Compound; Space group; Functional; B0 [GPa]
NaTh2S3; R-3m; DFT-r2SCAN; 64
CaFe3Ga2; P6/mmm; DFT-r2SCAN; 96
Cs3MoO5; Ibam; r2SCAN+U; 24
Ni4Cu4GaAl7; P-43m; DFT-r2SCAN; 159
Y8Rh3Pd21; P4mm; DFT-r2SCAN; 141
RbLiCa2I6; P-1; r2SCAN+rVV10; 17
Fe2Au3B; P21/m; DFT-r2SCAN; 162
TiNb3O6; R-3; DFT-r2SCAN; 164
OsRh2Ir3; Cmmm; DFT-r2SCAN; 352
Ti4W8Au3; I4mm; DFT-r2SCAN; 213
ThCo2Be3Al6; P6/mmm; DFT-r2SCAN; 117
Na2La2Ti2SiO10; I4/mmm; DFT-r2SCAN; 138